Calculated properties

We ran r2SCAN+SOC on a neutral vacancy on the Ag sublattice (V_Ag) (next to 10 Ag and 2 Pt) in PtAg7 intermetallic (Fm-3m) (32 atoms per supercell) and found that its near-Fermi-level density of states (DOS, window half-width ≈ 0.4 eV) is 0.246 states/eV per atom.

When Hf3Ta2Ga3 (P-31m) is calculated with DFT-r2SCAN, the near-Fermi-level density of states (DOS, window half-width ≈ 0.4 eV) is 0.482 states/eV per atom.